Calculations on Al2B3N4P (space group Imm2) with r2SCAN yield a G_VRH of 185.9 GPa, an isotropic Young's modulus in the Voigt–Reuss–Hill (VRH) scheme of 444.4 GPa, a Poisson's ratio (Voigt–Reuss–Hill average) of 0.195, an estimated Vickers hardness (empirical correlation) of 28.07 GPa and a vL (polycrystal) of 12.23 km/s.
With Stillinger-Weber (force field), we obtain for HgZn3Te4 (space group Pmm2, orthorhombic) a G_VRH of 18.81 GPa, an isotropic Young's modulus in the Voigt–Reuss–Hill (VRH) scheme of 50.18 GPa, a Poisson's ratio (Voigt–Reuss–Hill average) of 0.334, a vL (polycrystal) of 3.445 km/s, a polycrystalline transverse sound velocity of 1.720 km/s and a Debye temperature from elastic constants of 185.7 K.